Calculated properties

formula  space group  case  theory  remark  surface formation energy [J m⁻²]
Sr2SiS4  #11  (0 1 0) face  r²SCAN+rVV10  -  0.5
HoMn6Sn6  #191  (10-11) face  r²SCAN  -  0.9
Mg3WO6  P21/c  (11-3) surface  r²SCAN  -  1.2
Ti3WN6  #36  (1 1 0) face  r²SCAN  -  0.7
TiTaN  #156  (0001) face  r²SCAN  -  3.0
Mo5Cr11  Pm  (010) surface, no spin  LDA  -  3.6
PbGeS2  #26  (1 1 1) face  r²SCAN+rVV10  -  0.5
Fe8Co2Si  #12  (1 1 2) face  r²SCAN  -  2.6
GaSb2Te  #123  (0 0 1) face  r²SCAN+rVV10  -  0.4
Cu5Zn2Ge  #139  (1 0 1) face  r²SCAN  -  1.4
Cs8NaAu6  #148  (3-1-21) face  GGA-PBEsol  perhaps lowered by a distortion  0.1
Er5Pt2Tl4  #55  (0 4 1) face  r²SCAN  -  1.1
V6C2N  #162  (2-1-12) face  r²SCAN  -  3.1
MgCr2Se4  #227  (3 1 1) face  r²SCAN  may be polar  0.8
lithium antimonate  #52  (1 0 1) face  r²SCAN  -  1.4
MnFe5Al6  #65  (0 1 0) face  r²SCAN  -  1.9
MoSi2-type Zr2Cu  -  (1 0 5) face  r²SCAN  -  1.9
AgMg2InSe4  #8  (2 0 -1) face  r²SCAN  -  0.4
YGa3  #194  (30-31) face  r²SCAN  -  1.1
PrPd2Sn4  Cmcm  (311) surface  r²SCAN+rVV10  -  1.1
Sc3TaRu4  I4/mmm  (103) surface  r²SCAN  -  2.5
Zr2Fe3Si  #194  (10-10) face  r²SCAN  -  2.4
CoAl6Ge2  P-62m  (10-10) surface, no spin  r²SCAN+rVV10  -  0.9
Hf5O2N5  C2/m  (20-3) surface  r²SCAN  -  1.7
Hg2SnSiP4  #82  (1 0 2) face  r²SCAN  -  0.7
TiMnAs2  #164  (01-12) face  r²SCAN  -  1.0
SrLaMgNbO6  #7  (1 1 -3) face  r²SCAN  -  1.3
full-Heusler Ni2MnSb  -  (1 1 0) face  GGA-PBEsol  -  1.2
SrCl2·6H2O  #150  (02-21) face  r²SCAN+rVV10  perhaps lowered by a distortion  0.3
wurtzite-derived zinc titanium nitride  -  (0 1 0) face  r²SCAN  -  1.8
Rh2UO6  P42/mnm  (210) surface  r²SCAN  may be polar  1.6
HfIrSn  P-62m  (20-21) surface  r²SCAN  -  1.5